compound	case	theory	remark	result
RuF5 on H-precovered Ru(0001) (11.8 H/nm²)	1.02 nm² cell	rev-vdW-DF2	-	shortest bond from adsorbate Ru to surface Ru 2.52 Å; shortest bond from adsorbate F to surface Ru 2.10 Å; longest Ru-F bond length within the adsorbate 2.06 Å
RuCp2 adsorbed on bare RuAl(110)	coverage 1.00 per nm², intact	r2SCAN+rVV10	partly dissociated, with a bond stretched by over 18%; at best metastable, as a reacted form is lower in r2SCAN+rVV10	shortest bond from adsorbate Ru to surface Ru 2.44 Å; shortest bond from adsorbate Ru to surface Al 2.55 Å; shortest bond from adsorbate C to surface Ru 2.15 Å; shortest bond from adsorbate C to surface Al 2.19 Å; largest change in Ru-C bond length on adsorption 2.203 Å; largest change in C-C bond length on adsorption 0.125 Å